Simulation summary

interstitial hydrogen in amorphous indium titanium oxide (In:Ti = 5:1), -1 charge state, H–In bond lengths 1.83 Å and 2.06 Å, shortest H···O distance 2.40 Å by r2SCAN meta-GGA (remark: a learned potential made the glass; this method's wavenumbers just missed their lab check) => highest harmonic wavenumber of H 1483 cm-1, Bader charge of H -0.43 e
zinc-blende carborundum, point defect Cᵢ, N↑ − N↓ equivalent to 1 μB at q = +1 and 2 μB at q = 0 by DD-r²SCAN (remark: the spin is unsure) => transition level above valence band (+1/0) 1.77 eV, transition level below conduction band (+1/0) 0.84 eV
bare Si(111)-(2×2) with adatoms and rest atoms, etch step CF3I(g) → CF3 (on 1 Si) + I (on 1 Si) (CF3I breaking its C-I bond), cell area 1.54 nm² by transition-state theory on rev-vdW-DF2//r²SCAN+rVV10 (remark: not checked against measurements) => log10 of the rate of crossing the barrier in s⁻¹ (from the gas at 1 Torr, per free site, 250 °C) 4.1, log10 of the rate of crossing the barrier in s⁻¹ (from the gas at 1 Torr, per free site, 600 °C) 3.4, log10 of the rate constant of crossing the barrier in s⁻¹ (from the adsorbed state, 25 °C) 8.3, log10 of the rate constant of crossing the barrier in s⁻¹ (from the adsorbed state, 250 °C) 10.2, log10 of the rate constant of crossing the barrier in s⁻¹ (from the adsorbed state, 600 °C) 11.2
gaseous TiF4(NCMe), name: (acetonitrile)tetrafluorotitanium by CCSD(T)//ωB97X-D3(BJ) (remark: not checked against measurements; the ion may have a lower form) => adiabatic electron affinity (the anion is in loosely held pieces) 1.59 eV
HfO2 [Pca21], La on Hf's site next to Si on Hf's site, in its lowest form at each charge by r2SCAN meta-GGA (remark: not checked against measurements) => lowest principal value of the elastic dipole (positive if it expands the crystal) (charge -1, Fermi level at the valence band top) 17.7 eV, middle principal value of the elastic dipole (positive if it expands the crystal) (charge -1, Fermi level at the valence band top) 23.2 eV, highest principal value of the elastic dipole (positive if it expands the crystal) (charge -1, Fermi level at the valence band top) 27.6 eV
neutral hydrolysis of the Si–O bond in the Ga silicate model cluster SiF₃-OGa(OH)₂(H₂O) in water, neat H₂O, associative path, 3 added explicit H₂O by r²SCAN-D4/SMD//B3LYP-D4 (remark: this method missed its lab check; includes the metal's uptake of water; the metal may hold too few waters; forms with a further bridge, which can be much lower, were left out) => Gibbs energy of the product complex relative to the separated reactants (25 °C) -12.8 kJ/mol
boron monophosphide [F4̄3m], N substituting for P at the (111) coherent twin boundary, twinned by rotation, not reflection, net charge 0 by r²SCAN (VASP) => relaxation volume (far from the fault) -12.6 Å³
added Re atom in a-Ta₄N, initially placed in the largest voids and relaxed, averaged over sites by r2SCAN meta-GGA (remark: not checked against measurements; a learned potential made the glass) => solution energy (against bulk Re) -0.18 eV
niobium diboride [P6/mmm], vanadium interstitial by optB86b-vdW on r²SCAN geometries (remark: not checked against measurements; it pushes an atom of B off its site) => solution energy (against bulk V) 7.83 eV
rutile tin(IV) oxide [P4₂/mnm], point defect Au_Sn, charge 0, spin 1/2, about C2h symmetry, nucleus: Sn with 6 O at 2.05 to 2.09 Å, 3.71 Å from the atom with the most spin, mean of 4 alike by HSE06 hybrid DFT (remark: the isotropic part lacks core polarization) => principal ¹¹⁹Sn hyperfine value (smallest in size) -6.66 MHz, principal ¹¹⁹Sn hyperfine value (middle in size) -6.92 MHz, principal ¹¹⁹Sn hyperfine value (largest in size) -10.4 MHz
elementary step Al(CH₃)₃* → Al(CH₃)₂* + CH₃* on Ru(101̄5) at an Al precoverage of 5.9 nm⁻², A = 1.35 nm² by harmonic transition-state theory on RPBE//rev-vdW-DF2 (remark: no saddle, as the path falls straight to the products; may be too fast, as any rise to the separated fragments isn't counted; further bonds break past the saddle) => log10 of the reaction probability per collision from the gas (300 °C) -1.0
Si on Hf's site near the interface of monoclinic HfO2(001) on amorphous SiO2, 0.4 Å into the monoclinic HfO2 from interface 2, at a site bonded to 7 O by TASK (remark: one site in one model; includes a wider rearrangement of the stack; involves a charge at which the stack's own anions bond to each other; the same calculation in HSE06 missed its lab check) => effective correlation energy U (charge +1) -0.39 eV
interstitial O in amorphous InGaZnO4 of low density (5.53 g/cm³), at a site where it rests at charge 0 as a peroxide ion, with O bonded to Zn at 2.00 Å, In at 2.16 Å, and O bonded to Zn at 2.06 Å, Zn at 2.11 Å, In at 2.28 Å by HSE06 hybrid DFT (remark: a learned potential made the glass; not checked against measurements, and a related check on crystals missed; a single hole may be bound too weakly; one site in one model; includes a lasting rearrangement of the glass) => effective correlation energy U -0.84 eV
BCl₃ over Pt(111) partly covered by a (2×2) O adlayer of one-quarter monolayer in fcc threefold hollows, molecular adsorbate, areal density 0.94 nm⁻² by rev-vdW-DF2 (remark: not checked against measurements; partly dissociated, with a bond stretched by over 18%; a bond of the surface opens) => adsorption energy (negative if bound) -1.63 eV
elementary step SiH₂I₂* → SiHI₂* + H* on the Ni/Si-terminated NiSi(111) surface precovered by 1.9 Me-amd nm⁻², 1.54 nm² cell, Me-amd: N,N'-dimethylacetamidinate by r²SCAN+rVV10//rev-vdW-DF2 (remark: the same calculation in rev-vdW-DF2 missed its lab check on clean surfaces' barriers; the layer rearranges into a higher form than its reference, and a lower one may exist; the search may have missed a lower arrangement of the layer; getting through the layer probably has a higher barrier; only an estimate, as no saddle converged) => reverse activation barrier from the separately adsorbed products 1.45 eV, energy of the transition state relative to the gas-phase reactant -0.58 eV
SiMe2(NMe2)2 adsorbed on fluorinated anatase TiO2(101), with 5.2 terminal F and 5.2 bridging F per nm², coverage 0.86 per nm², intact by HSE06-D3//r²SCAN+rVV10 (remark: not checked against measurements; the program warned about an electronic state; the gap nearly closes, so it's sensitive to the cell and method) => adsorption energy (negative if bound) -0.71 eV